We ran r2SCAN meta-GGA on the (0 1 0) surface of CoPS (cobalt phosphosulfide) (P21/c, monoclinic) (slab thickness = 10.7 Å) and found that its electron affinity is 4.85 eV.